We ran PBE on a wurtzite zinc telluride(11-20) slab in P63mc, No. 186 (film 8.7 angstroms in thickness) and found that its surface energy σ is 0.20 J m-2. Experiment gives ZnTe (F-43m) a surface energy of 0.56 J/m² ((110) face, fracture energy, fracture experiments).
When an ordered W0.5Mo0.5Si2(110) slab in C2/m, No. 12 (film 8.9 angstroms in thickness) is calculated with PBEsol, the surface energy σ is 2.47 J m-2.
We ran LDA (VWN) on a rock-salt yttrium monosulfide(001) slab in Fm-3m, No. 225 (film 16.6 angstroms in thickness) (remark: doubtful: it includes the strain energy of another functional's geometry) and found that its surface energy σ is 0.81 J m-2.
We ran PBE on a GeSb2Se2Te2(11-20) slab in R-3m, No. 166 (film 8.5 angstroms in thickness) (remark: doubtful: it includes the strain energy of another functional's geometry) and found that its surface energy σ is 0.29 J m-2.
When a TaNbO5(010) slab in P21/m, No. 11 (film 9.6 angstroms in thickness) is calculated with MACE-MPA-0+D3(BJ) (machine-learned potential), the surface energy σ is 0.91 J m-2.
When the (001) surface of PdTe2 in Pa-3 (6.6 Å film) is calculated with PBE (remark: doubtful: it includes the strain energy of another functional's geometry), the surface energy σ is 0.12 J m-2.
We ran PBEsol on a vacancy-ordered double perovskite cesium hexaiodostannate(111) slab (film 13.3 angstroms in thickness) and found that its surface energy σ is 0.06 J m-2.
We ran PBE on a CaMgH4(001) slab in P21/m, No. 11 (film 12.0 angstroms in thickness) and found that its surface energy σ is 0.19 J m-2.
We ran PBEsol on an InGaSbBi(11-20) slab in R3m, No. 160 (film 9.1 angstroms in thickness) and found that its surface energy σ is 0.36 J m-2.
When the (010) surface of lautite (CuAsS) in Pnma (3.8 Å film) is calculated with r2SCAN (remark: doubtful: it includes the strain energy of another functional's geometry), the surface energy σ is 0.42 J m-2.
We ran PBE on a CaAl2Si2(11-20) slab in P-3m1, No. 164 (film 4.2 angstroms in thickness) and found that its surface energy σ is 0.85 J m-2.
We ran PET-OMAD-S (machine-learned potential) on a SrCaZn4P4(010) slab in C2/m, No. 12 (film 6.0 angstroms in thickness) and found that its surface energy σ is 0.82 J m-2.
We ran LDA on the (11-20) surface of Ga2AlP2As in P3m1 (7.9 Å film) (remark: doubtful: it includes the strain energy of another functional's geometry) and found that its surface energy σ is 0.93 J m-2.
When a TaW(010) slab in Cmmm, No. 65 (film 18.5 angstroms in thickness) is calculated with WC (remark: doubtful: it includes the strain energy of another functional's geometry), the surface energy σ is 2.97 J m-2.
When a L12 Pt3Fe(111) slab (film 4.5 angstroms in thickness) is calculated with MEAM (force field) (remark: not the ground state), the surface energy σ is 2.10 J m-2.
We ran SevenNet-0 (machine-learned potential) on the (110) surface of LaSO in Cmce (5.4 Å film) and found that its surface energy σ is 0.73 J m-2.